First-principles data

| formula | symmetry | system | functional | remark | result |
|---|---|---|---|---|---|
| YBi5Sc2O12 | P1 | - | DFT-r2SCAN | - | calculated energy band gap 2.80 eV |
| Cr7NiMo8B8 | Cm | - | PET-OMat-S (machine-learned potential) | - | atomic volume 10.8 Å³ per atom |
| Ag2AlF5 | - | (010)-oriented slab, film thickness ~14 Å, plane indexed on the ordered lattice | HSEsol | - | calculated energy band gap 2.71 eV |
| Sn2SiGeO8 | C2 | neutral tin interstitial, 24-atom supercell, elemental reference states | WC | doubtful: it includes the strain energy of another functional's geometry | defect formation energy -0.07 eV |